DFT results

Task: estimate the DFT-r2SCAN result for tetragonal PtAsO4 in #109.
Answer: elastic modulus c11 318 GPa, elastic modulus c12 74.3 GPa, elastic modulus c13 169 GPa, elastic modulus c33 444 GPa, elastic modulus c44 80.0 GPa and elastic modulus c66 22.1 GPa